LaO₃ (space group No. 63) was studied in r2SCAN, where its square root of the per-axis mean-square displacement (MSD) of La at 298 K equals 0.075 angstrom and its square root of the per-axis mean-square displacement (MSD) of O at 298 K equals 0.106 angstrom.